First-principles data

WAl, film with its surfaces parallel to the (001) planes, thickness ≈ 12 Å, indexed as {100} in the underlying cubic cell; optB86b-vdW; average DOS within approximately ±0.2 eV of the Fermi level 0.212 states/eV per atom
VRh8 [I4/mmm]; MS1; average DOS within approximately ±0.2 eV of the Fermi level 0.969 states/eV per atom
Au2Ag3, film with its surfaces parallel to the (100) planes, approximately 10 Å thick, with Cd on the outermost Ag sites; DFT (r2SCAN) (remark: doubtful); average DOS within approximately ±0.2 eV of the Fermi level 0.296 states/eV per atom
Ti3PdNi2 [P4/mmm], (101)-oriented surface, film thickness 10.8 Å; r²SCAN+rVV10; average DOS within approximately ±0.2 eV of the Fermi level 1.040 states/eV per atom
RhNi2Te6 [P-31m], (10-10)-oriented surface, film thickness 11.6 Å; r²SCAN+rVV10; average DOS within approximately ±0.2 eV of the Fermi level 0.513 states/eV per atom
Y3Cu2Al [P4/mmm], (110)-oriented surface, film thickness 7.3 Å; r²SCAN+D3(BJ)-ATM; average DOS within approximately ±0.2 eV of the Fermi level 0.880 states/eV per atom
PtSeTe [P3m1], (11-20)-oriented surface, film thickness 9.9 Å; DFT-PBEsol; average DOS within approximately ±0.2 eV of the Fermi level 0.310 states/eV per atom
WCuAl [P3_112], (0001)-oriented surface, film thickness 10.6 Å; DFT (r2SCAN); average DOS within approximately ±0.2 eV of the Fermi level 0.641 states/eV per atom